| Formula | Symmetry | Method | Result |
|---|---|---|---|
| RhPt2Zn | Cmmm | DFT-r2SCAN | average interband ε₂ between 800 and 2500 nm 47 |
| CsKSnO3 | Cmcm, orthorhombic | DFT-r2SCAN | average Cs Bader charge 0.84 e; average K Bader charge 0.84 e; average Sn Bader charge 2.38 e; average O Bader charge -1.35 e |